Calculated properties

When Zn substituting for Ga in Sc2GaAlO6 (R3) (1 in 4) is calculated with r2SCAN+D3(BJ)-ATM, the total magnetic moment per cell is 1 μB and the highest spin moment of any atom is 0.124 μB.

We ran PBE+D3(BJ) on a neutral N interstitial in Ge3N4 (I-43d) (supercell of 28 atoms) and found that its total magnetic moment per cell is 1 μB and its highest spin moment of any atom is 0.305 μB.

We ran PBE+rVV10L on a neutral missing Sb atom in ScGe2SbTe5 (P3m1) (supercell of 36 atoms) (remark: doubtful: the moment doesn't fit the electron count, so bands are partly filled on this k-mesh) and found that its total magnetic moment per cell is 0.531 μB and its highest spin moment of any atom is 0.037 μB.

We ran optB88-vdW on Ag substituting for Si in TiSiO4 (I-4) (1 in 4) and found that its total magnetic moment per cell is 0.999 μB and its highest spin moment of any atom is 0.136 μB.

When Sb substituting for Se in GeSSe (Cc) (8.33% Sb) is calculated with GGA-PBEsol, the total magnetic moment per cell is 1 μB and the highest spin moment of any atom is 0.249 μB.

When P substituting for O (site 1 of 2) in NaO (P31m) (1 in 18) is calculated with mBJ, the total magnetic moment per cell is 1 μB and the highest spin moment of any atom is 0.366 μB.

We ran GGA-PBEsol on a neutral missing In atom (site 1 of 6) in In6AsSb5 (P3m1) (supercell of 36 atoms) (remark: doubtful: the moment doesn't fit the electron count, so bands are partly filled on this k-mesh) and found that its total magnetic moment per cell is 0.745 μB and its highest spin moment of any atom is 0.052 μB.

When Pb on the P site (site 1 of 2) in a sheet of AgP2BiS6 (1 in every 6 substituted) is calculated with GGA-PBEsol (remark: doubtful), the total magnetic moment per cell is 0.420 μB and the highest spin moment of any atom is 0.028 μB.

We ran GGA-PBEsol on Cd on the In site (site 1 of 4) in In4As3Sb (R3m) (25% Cd-doped) (remark: doubtful) and found that its total magnetic moment per cell is 0.147 μB and its highest spin moment of any atom is 0.052 μB.

When vanadium on the Si site (site 1 of 2) in BiSi2NbO8 (I-4m2) (1 in every 6 substituted) is calculated with r2SCAN+rVV10, the total magnetic moment per cell is 1 μB and the highest spin moment of any atom is 0.434 μB.

We ran r²SCAN on Al on the Si site in HfMgSi2O7 (C2) (1 in every 6 substituted) and found that its total magnetic moment per cell is 1 μB and its highest spin moment of any atom is 0.354 μB.

We ran GGA-PBE on C substituting for N (site 2 of 4) in Sn3N4 (P31c) (1 in 16) (remark: doubtful) and found that its total magnetic moment per cell is 0.500 μB and its highest spin moment of any atom is 0.253 μB.

When a neutral H interstitial in PtSSe (P3m1) (24-atom cell) is calculated with HSE (remark: doubtful), the total magnetic moment per cell is 0.000 μB and the highest spin moment of any atom is 0.000 μB.

When Mn on the Cd site in rock salt CdS (1 in every 16 substituted) is calculated with LDA (remark: doubtful: the moment doesn't fit the electron count, so bands are partly filled on this k-mesh), the total magnetic moment per cell is 4.778 μB and the highest spin moment of any atom is 4.001 μB.

When a neutral missing Al atom in aluminum antimonide AlSb (I-4m2) (+1.6% biaxial strain in the (001) plane, 54-atom supercell) is calculated with GGA-PBE (remark: doubtful: the moment doesn't fit the electron count, so bands are partly filled on this k-mesh), the total magnetic moment per cell is 0.748 μB and the highest spin moment of any atom is 0.051 μB.

When Zn on the Ga site in indium gallium selenide InGaSe2 (P-3m1) (biaxial ε∥ = -1.2% on (0001), doping level 1/8) is calculated with r2SCAN+D3(BJ) (remark: doubtful: the moment doesn't fit the electron count, so bands are partly filled on this k-mesh), the total magnetic moment per cell is 0.555 μB and the highest spin moment of any atom is 0.023 μB.

We ran r²SCAN on a neutral missing Ge atom in MgGeO3 (R32) (supercell of 40 atoms) and found that its total magnetic moment per cell is 4 μB and its highest spin moment of any atom is 0.528 μB.

When neutral Mn on the Zn site in zinc manganese oxide ZnMn2O4 (I4_1/amd) (supercell of 28 atoms) is calculated with GGA-PBEsol (remark: not the ground state), the total magnetic moment per cell is 36.94 μB and the highest spin moment of any atom is 3.688 μB.

We ran GGA-PBEsol on Pb on the Ga site in gallium aluminum nitride GaAl5N6 (R3) (1 in every 4 substituted) and found that its total magnetic moment per cell is 0.936 μB and its highest spin moment of any atom is 0.139 μB.

We ran AM05 on B on the Si site in β-Si3N4 (16.7% B-doped) (remark: doubtful: the moment doesn't fit the electron count, so bands are partly filled on this k-mesh) and found that its total magnetic moment per cell is 0.541 μB and its highest spin moment of any atom is 0.174 μB.

We ran GGA-PBE on a neutral Al vacancy in AlN (I4/mmm) (under -2% of biaxial strain in the (001) plane, 32-atom cell) (remark: doubtful: the moment doesn't fit the electron count, so bands are partly filled on this k-mesh) and found that its total magnetic moment per cell is 0.775 μB and its highest spin moment of any atom is 0.041 μB.

We ran RPBE on a neutral missing C atom (next to 1 Si) in SnSiC2 (P3m1) (supercell of 32 atoms) (remark: doubtful) and found that its total magnetic moment per cell is 0.438 μB and its highest spin moment of any atom is 0.196 μB.

When Au on the Zn site in magnesium zinc sulfide Mg2ZnS3 (Immm) (1 in every 5 substituted) is calculated with GGA-PBE (remark: doubtful), the total magnetic moment per cell is 0.103 μB and the highest spin moment of any atom is 0.031 μB.

When Sb on the Ge site (site 1 of 2) in SnGe2Si3N8 (Pm) (1 in every 4 substituted) is calculated with PBEsol+D3(BJ) (remark: doubtful), the total magnetic moment per cell is 0.329 μB and the highest spin moment of any atom is 0.053 μB.